DFT results

r²SCAN+rVV10 predicts that a polar Pca2_1 Hf0.5Zr0.5O2(001) slab between the (111) faces of two iridium electrodes shorted together (fcc iridium strained onto a cation-ordered film of 8 cation planes, sharp-interface monodomain model, polarization relative to the cubic CaF₂-type structure, first plane at the tail of the polarization vector) (remark: not checked against measurements; the electrode is strained by up to 6.7%) has a Bader charge averaged over the cations in cation plane 1 of 2.59 e, a Bader charge averaged over the cations in cation plane 2 of 2.67 e, a Bader charge averaged over the cations in cation plane 3 of 2.67 e, a Bader charge averaged over the cations in cation plane 4 of 2.67 e, a Bader charge averaged over the cations in cation plane 5 of 2.67 e and a Bader charge averaged over the cations in cation plane 6 of 2.67 e.

rev-vdW-DF2//r²SCAN+rVV10 gives the reaction Si-H* + TiBr4 → Si-TiBr3* + HBr on Si(100)-(2×1) with H-Si-Si-H surface dimers (one H per dimer atom) (1.18 nm² supercell) (remark: r2SCAN+rVV10 missed its lab check on barriers) an activation energy from the adsorbed state of 1.57 eV and a saddle-point energy relative to the isolated reactants of 1.20 eV.

r²SCAN + T-matrix and Boltzmann transport gives a F atom occupying an O lattice site in α-aluminium oxide (R-3c) (orientationally averaged, 1×10²⁰ cm⁻³ defects in the -1 charge state, F displaced on relaxation into an interstitial–vacancy-like pair, without phonon–carrier scattering) (remark: this method missed its lab check on dopants that give free carriers) a phonon thermal conductivity at 300 K with the defect's mass mismatch but unchanged force constants of 39.4 W/m-K.

r²SCAN + T-matrix and Boltzmann transport predicts that an Y atom occupying a Si lattice site in 4H-silicon carbide (4H structure, k site of the Si sublattice, defect charge -1, 1e20 defects per cm³, phonon-carrier scattering excluded) (remark: this method missed its lab check on dopants that give free carriers; the defect's scattering is probably a little low) has a mean defect scattering rate of 2 THz phonons of 1.4 ns⁻¹, a mean defect scattering rate of 3 THz phonons of 25 ns⁻¹, a mean defect scattering rate of 4 THz phonons of 770 ns⁻¹, a mean defect scattering rate of 6 THz phonons of 90 ns⁻¹, a mean defect scattering rate of 8 THz phonons of 89 ns⁻¹ and a mean defect scattering rate of 12 THz phonons of 81 ns⁻¹.

HSE06 hybrid DFT predicts that an Al atom occupying a Sn lattice site in tetragonal rutile stannic oxide (lowest-energy configuration for each charge state) (remark: not checked against measurements) has a relaxation volume of the defect with charge +1, electron chemical potential at the VBM of -5.1 Å3 and a ΔV_rel (q = +1, EF = EC) of 3.7 Å3.

HSE06 on r²SCAN geometries predicts that an O atom (bonded to 4 In; 2.99 Å from the defect) at an O vacancy (charge 0; the missing O was bonded to 3 In; nearest metals In at 1.7 Å, In at 2.0 Å, In at 2.6 Å, In at 3.8 Å and In at 3.8 Å) in amorphous In2O3 (remark: such values missed their lab check; a learned potential made the glass; it may ionize in a larger cell) has a ¹⁷O quadrupole coupling constant (C_Q) of -1.83 MHz.

r2SCAN meta-GGA predicts that Si substituting for Sc at the coincidence interface of Al3Sc(111) with Ta-terminated WC-type TaN(0001) (solute coverage 1 atom per 0.87 nm², 1:4 coincidence cell, 0° rotation, TaN strained -1.6% and -1.6%) (remark: this method missed its lab check; an idealized interface, with no sites tried inside the TaN; the host has moments that may be an artifact; the conductor would break within itself first) has an effect of solute on work of separation, per solute atom, Rice-Wang (positive = cohesion-enhancing, negative = embrittling), Al3Sc-side fracture surface carrying the solute of 0.20 eV and an areal change in work of separation caused by the solute (negative if embrittling), solute on the Al3Sc fracture surface of 0.04 J/m^2.

r²SCAN+rVV10 gives polar orthorhombic (Pca21) HfO2 with Gd on 3.12% of the cation sites and Ta on 3.12% of the cation sites (stress-free, one quasi-random Hf30GdTaO64 cell) (remark: not checked against measurements) a cell parameter a of 5.239 Å, a lattice parameter b of 5.027 Å and a c of 5.052 Å.

r²SCAN+rVV10 predicts that a polar tetragonal (P4mm) PbTiO3(001) slab between the (001) faces of two short-circuited platinum electrodes (17 cation planes thick, ending in TiO2, fcc Pt strained to fit the film, abrupt single-domain model) (remark: the same calculation in HSE06 missed its lab check) has an electron barrier height for polarization directed away from the interface of 0.82 eV, a φBn at the interface where P points from the film into the electrode of 0.33 eV, a Schottky barrier for holes ΦBp (P away from the contact) of 1.20 eV and a p-type Schottky barrier with polarisation pointing towards the interface of 1.69 eV.

one-shot HSE06 on r²SCAN+rVV10 orbitals and geometries predicts that a free-standing (010) film of 6 cation layers cut from monoclinic (P21/c) HfO2 (with 1 × (O replaced by 2 Cl) on each face per 26 Å² cell) (remark: not checked against measurements; the k-mesh can miss a band edge) has a mean electron affinity χ of the two faces, referenced to the bulk conduction band minimum of 3.59 eV.

HSE06 hybrid DFT predicts that Al_Hf in the TiN(001)–m-HfO2(010)–TiN(001) capacitor stack (N = 9.4×10¹³ cm⁻², m-HfO2 site coordinated to 7 O, 8.5 Å from the electrode's outermost plane at interface 1) (remark: one site in one model; a hybrid's energy for a metal is a doubtful reference; not checked against measurements) has an E_f at the electrode Fermi level, relative to fcc Al and hcp Hf of 1.51 eV.

optB88-vdW//r²SCAN+rVV10 predicts that the reaction Ru(EtCp)2 → C14H17Ru* + H* (by C-H scission; Ru(EtCp)2 = bis(ethylcyclopentadienyl)ruthenium) at a full inhibitor layer of isopropanol (bound by iPrOH → C3H7O* + ½ H2; 3.8 per nm²), less one molecule per cell, on bare Ru(0001) (1.57 nm² cell) (remark: not checked against measurements; the inhibitors move aside, over an unknown barrier) has a ΔE, separated reactants → adsorbed products of 0.19 eV.

r2SCAN meta-GGA gives LiNbO3 (R3c) (LiNbO3-type structure, in shear on (0001) along [2-1-10], other stresses relaxed) a normal strain εn across the shear plane at γ = 1.4% of 0.0 %, a normal strain εn across the shear plane at γ = 3.5% of 0.1 %, a normal strain εn across the shear plane at γ = 7% of 0.4 %, a normal strain εn across the shear plane at γ = 10.5% of 0.9 %, a normal strain εn across the shear plane at γ = 12.2% of 1.2 % and a normal strain εn across the shear plane at γ = 14% of 1.7 %.

rev-vdW-DF2 predicts that adsorbed CCHCCHC on Ni(111) (remark: this method missed its lab check) has a formation energy referenced to gas-phase CH4 and H2 of 6.32 eV.

r²SCAN+rVV10 on rev-vdW-DF2 geometries gives an ordered monolayer of the phosphonic acid C11H25O3P (R-PO(OH)2 → RPO3H* + ½ H2, R = undecyl) on pristine W(110) (grafting density 4.04 molecules/nm², 2 per simulation cell) (remark: not checked against measurements) an energy of reaction per attached molecule starting from the unfunctionalised substrate and the gas (negative if downhill) of -3.77 eV and a work function of the surface without the monolayer of 5.02 eV.

r²SCAN+rVV10 predicts that Sc-doped layered hexagonal AlN (8.33% of cation sites, layers held flat) (fully relaxed, single Al44Sc4N48 SQS) has an ECN of Al of 4.7, an average bond distance of Al to its bonded neighbors of 1.953 Å, an ECN of Sc of 4.9, an average bond distance of Sc to its bonded neighbors of 2.088 Å, an ECN of N of 4.7 and an average bond distance of N to its bonded neighbors of 1.961 Å.

HSE06 on r²SCAN geometries predicts that an O atom (bonded to 1 In and 2 Ga; 2.34 Å from the defect) at interstitial H (charge -1; as H on metal; nearest metals In at 1.8 Å, Ga at 1.9 Å, Ga at 3.2 Å, In at 3.3 Å and Ga at 3.7 Å) in In-Ga-O in the amorphous phase (In:Ga at. ratio 1:2) (remark: such values missed their lab check; a learned potential made the glass; usually not the lowest form at this charge; the sign means little, as η is near 1) has a ¹⁷O quadrupole coupling constant (C_Q) of 5.03 MHz.

r²SCAN+rVV10 gives (B, La)-codoped w-AlN with B on 4.17% and La on 4.17% of cation sites (fully relaxed, single Al44B2La2N48 SQS) (remark: this method missed its lab check) an electromechanical coupling factor kt² of 6.7 %.

DD-r²SCAN predicts that a Rh atom occupying a Si lattice site in beta-silicon nitride (P6_3/m) (total magnetic moment 0 μB for q = -3 and 1 μB for q = -4) (remark: one charge is never the lowest (negative U); the spin is unsure; an unsure charge correction; such values missed their lab check) has a relaxation energy in charge state -3, from the equilibrium geometry of charge state -4 of 1.17 eV, a Huang-Rhys parameter for charge state -3, from the relaxed geometry of charge state -4 of 30, a 1D effective phonon energy ħΩ, charge -3, -3/-4 CCD of 33 meV, a relaxation energy in charge state -4, from the equilibrium geometry of charge state -3 of 0.98 eV, a Huang-Rhys parameter for charge state -4, from the relaxed geometry of charge state -3 of 30 and a 1D effective phonon energy ħΩ, charge -4, -3/-4 CCD of 27 meV.

DD-r²SCAN predicts that a N interstitial in monoclinic InGaZnO4 (IGZO) (P2/m) (cation-ordered cell, M = 1 μB at charge +2, M = 2 μB at charge +1, metastable structure in charge state +2) (remark: one charge is never the lowest (negative U); from an extrapolated curve; such barriers missed their lab check, and real ones can be far lower) has a Marcus barrier for electron capture in charge state +2 of 0.20 eV, a classical barrier for hole capture at charge state +1 (configuration-coordinate diagram) of 0.07 eV and a Marcus barrier for hole capture in charge state +1 of 0.07 eV.

RPBE//rev-vdW-DF2 gives CH(ads) on CoSi2(111) with Si termination and a precoverage of 16.1 Si/nm² (surface cell area 1.12 nm²) (remark: the same calculation in rev-vdW-DF2 missed its lab check on clean surfaces) a formation energy referenced to gas-phase CH4 and H2 of 2.75 eV and an adsorption energy difference from the bare surface (positive if weaker) of 0.44 eV.

rev-vdW-DF2 gives *MoO2(NH)Br → *MoO2Br + *NH on β-Mo2N(001) (Mo/N-terminated) (remark: this method missed its lab check; the program warned about an electronic state) a forward activation barrier from the adsorbed reactant of 1.14 eV.

B2GP-PLYP-D3(BJ)//ωB97X-D3(BJ) gives the gas-phase dissociative ionization e⁻ + AlH2(nBu) → AlH(nBu)⁺ + H + 2 e⁻ (remark: not checked against measurements) a thermodynamic threshold (T = 0 K) of 9.46 eV.

r²SCAN + transition-state theory gives interstitial H2 in a-InGaZnO with In:Ga:Zn = 2:1:1 (mean over sites beside voids) (remark: a learned potential made the glass; not checked against measurements) a log₁₀(k/s⁻¹), H2 to M–H + hydroxyl via the lowest barrier, charge state 0, 100 °C of 6.3, a log₁₀(k/s⁻¹), H2 to M–H + hydroxyl via the lowest barrier, charge state 0, 250 °C of 7.9 and a log₁₀(k/s⁻¹), H2 to M–H + hydroxyl via the lowest barrier, charge state 0, 400 °C of 8.8.